Calculated properties

PET-OMat-S (machine-learned potential) predicts that Ni2PtCo3 (I41/amd, No. 141) (under biaxial strain of -1.2% in the (001) plane) has a strain energy per atom of 2.325 meV/atom and a half-trace of the in-plane stress tensor (compression negative) of -2.693 GPa.
PBEsol predicts that GaAl3AsSb3 (P3m1) (+1% biaxial strain in the (10-10) plane) has a strain energy per atom of 1.852 meV/atom and a half-trace of the in-plane stress tensor (compression negative) of 1.099 GPa.